Simulation summary

Formula & Symmetry & Theory & Electron band mass [mₑ] \\
\hline
Ge$_2$Sb$_2$Se$_5$ & P$\bar{3}$m1 & r2SCAN+rVV10 & 0.16 \\